Computed values

According to rev-vdW-DF2, the reaction SiClN(CH3)2(a) → SiN(CH3)2(a) + Cl(a) on δ-Ni2Si(100), Ni termination, b < a < c axis convention (remark: not checked against measurements) has a reaction energy (each species adsorbed separately) of 0.09 eV.
According to rev-vdW-DF2, MoBr3* → MoBr2* + Br* on the Si-terminated tetragonal MoSi2(112) surface (remark: this method puts whole depositions too far uphill) has a reaction energy (each species adsorbed separately) of -0.36 eV.
According to HSE06-D3(BJ)//r2SCAN+rVV10, the etch step Cl2(g) → Cl (held as an anion, near the surface but with no covalent bond to it) + Cl (on 3 Mo) (Cl2 breaking its Cl-Cl bond) on monolayer MoS2, with one top S in 16 missing (in-plane cell area of 1.40 nm²) (remark: not checked against measurements) has a reaction energy (from the separated reactants to the product) of -2.51 eV.
According to r2SCAN+rVV10//rev-vdW-DF2, Ru–ring bond cleavage in Ru(cyclo[CH2CHCHCHCHCH])(CO)3* on Ru(10-15) to give adsorbed Ru(CO)3 and adsorbed cyclo[CH2CHCHCHCHCH] (remark: this method puts whole depositions too far uphill) has a reaction energy (each species adsorbed separately) of -0.97 eV.